First-principles data

With ωB97M-V//ωB97X-D3(BJ), we obtain for gaseous AlMe(nBu) (name: butyl(methyl)aluminium) an RMS radius of the excess-electron orbital in the relaxed anion of 2.2 angstrom. Calculations on gaseous Mo(PF3)5 (name: pentakis(trifluorophosphine)molybdenum) with ωB97M-V//ωB97X-D3(BJ) yield an RMS radius of the excess-electron orbital in the relaxed anion of 2.0 angstrom. With ωB97M-V//ωB97X-D3(BJ), we obtain for gaseous Ga(O)Me (name: methyloxogallium) an RMS radius of the excess-electron orbital in the relaxed anion of 2.2 angstrom. With ωB97M-V//ωB97X-D3(BJ), we obtain for gaseous GaMe2(NH2) (name: amidodimethylgallium) (remark: the ion is at best metastable) an RMS radius of the excess-electron orbital in the relaxed anion of 2.6 angstrom. With ωB97M-V//ωB97X-D3(BJ), we obtain for gaseous Al(SiH3)Cl2 (name: dichloro(silyl)aluminium) an RMS radius of the excess-electron orbital in the relaxed anion of 2.2 angstrom. With ωB97M-V//ωB97X-D3(BJ), we obtain for gaseous SiMe2(OH) (name: hydroxodimethylsilicon) an RMS radius of the excess-electron orbital in the relaxed anion of 1.9 angstrom. With ωB97M-V//ωB97X-D3(BJ), we obtain for gaseous AlCl(NH2)2 (name: diamidochloroaluminium) (remark: the ion is at best metastable) an RMS radius of the excess-electron orbital in the relaxed anion of 2.3 angstrom. Calculations on gaseous InMe2(NMe2) (name: (dimethylamido)dimethylindium) with ωB97M-V//ωB97X-D3(BJ) yield an RMS radius of the excess-electron orbital in the relaxed anion of 2.4 angstrom. With ωB97M-V//ωB97X-D3(BJ), we obtain for gaseous InEtCl (name: chloro(ethyl)indium) an RMS radius of the excess-electron orbital in the relaxed anion of 2.2 angstrom. With ωB97M-V//ωB97X-D3(BJ), we obtain for gaseous ZnMe(GeH3) (name: (germyl)(methyl)zinc) an RMS radius of the excess-electron orbital in the relaxed anion of 2.7 angstrom. Calculations on gaseous W(CO)5(NH3) (name: amminepentacarbonyltungsten) with ωB97M-V//ωB97X-D3(BJ) yield an RMS radius of the excess-electron orbital in the relaxed anion of 2.9 angstrom. Calculations on gaseous AlMe2I (name: iododimethylaluminium) with ωB97M-V//ωB97X-D3(BJ) yield an RMS radius of the excess-electron orbital in the relaxed anion of 2.3 angstrom. Calculations on gaseous Sn(SiCl3)Cl3 (name: trichloro(trichlorosilyl)tin) with ωB97M-V//ωB97X-D3(BJ) yield an RMS radius of the excess-electron orbital in the relaxed anion of 2.5 angstrom. With ωB97M-V//ωB97X-D3(BJ), we obtain for gaseous GeF(NH2)3 (name: triaminofluorogermane) (remark: the ion is at best metastable) an RMS radius of the excess-electron orbital in the relaxed anion of 2.0 angstrom. With ωB97M-V//ωB97X-D3(BJ), we obtain for gaseous RhH(PF3)3 (name: hydridotris(trifluorophosphine)rhodium) an RMS radius of the excess-electron orbital in the relaxed anion of 2.0 angstrom. Calculations on gaseous Rh(iPr-amd)(CO)2 (name: dicarbonyl(N,N'-diisopropylacetamidinato)rhodium) with ωB97M-V//ωB97X-D3(BJ) yield an RMS radius of the excess-electron orbital in the relaxed anion of 2.1 angstrom. With ωB97M-V//ωB97X-D3(BJ), we obtain for gaseous Al(CF3)2 (name: bis(trifluoromethyl)aluminium) an RMS radius of the excess-electron orbital in the relaxed anion of 1.9 angstrom. Calculations on gaseous InMe2(NEtMe) (name: (ethylmethylamido)dimethylindium) with ωB97M-V//ωB97X-D3(BJ) yield an RMS radius of the excess-electron orbital in the relaxed anion of 2.4 angstrom. Calculations on gaseous InMe(dmp) (name: (3-dimethylaminopropyl)(methyl)indium) with ωB97M-V//ωB97X-D3(BJ) yield an RMS radius of the excess-electron orbital in the relaxed anion of 2.3 angstrom. Calculations on gaseous SiF2ClI (name: chlorodifluoroiodosilane) with ωB97M-V//ωB97X-D3(BJ) yield an RMS radius of the excess-electron orbital in the relaxed anion of 2.3 angstrom. With ωB97M-V//ωB97X-D3(BJ), we obtain for gaseous GaMe2(iBu) (name: isobutyldimethylgallium) (remark: the ion is at best metastable) an RMS radius of the excess-electron orbital in the relaxed anion of 2.4 angstrom. With ωB97M-V//ωB97X-D3(BJ), we obtain for gaseous Sb(SiMe3)3 (name: tris(trimethylsilyl)antimony) (remark: the ion is at best metastable) an RMS radius of the excess-electron orbital in the relaxed anion of 2.7 angstrom. With ωB97M-V//ωB97X-D3(BJ), we obtain for gaseous Ir(SiH3)(CO)4 (name: tetracarbonyl(silyl)iridium) an RMS radius of the excess-electron orbital in the relaxed anion of 2.3 angstrom. Calculations on gaseous RhI(CO)3 (name: tricarbonyliodorhodium) with ωB97M-V//ωB97X-D3(BJ) yield an RMS radius of the excess-electron orbital in the relaxed anion of 2.2 angstrom. Calculations on gaseous IrH(PF3)3 (name: hydridotris(trifluorophosphine)iridium) with ωB97M-V//ωB97X-D3(BJ) yield an RMS radius of the excess-electron orbital in the relaxed anion of 2.0 angstrom. Calculations on gaseous Ir(iPr-amd)(CO)2 (name: dicarbonyl(N,N'-diisopropylacetamidinato)iridium) with ωB97M-V//ωB97X-D3(BJ) yield an RMS radius of the excess-electron orbital in the relaxed anion of 2.3 angstrom. With ωB97M-V//ωB97X-D3(BJ), we obtain for gaseous AlMe2(Me-amd) (name: (N,N'-dimethylacetamidinato)dimethylaluminium) (remark: the ion is at best metastable) an RMS radius of the excess-electron orbital in the relaxed anion of 2.2 angstrom. With ωB97M-V//ωB97X-D3(BJ), we obtain for gaseous Ge(O)Me2 (name: dimethyloxogermanium) an RMS radius of the excess-electron orbital in the relaxed anion of 2.0 angstrom.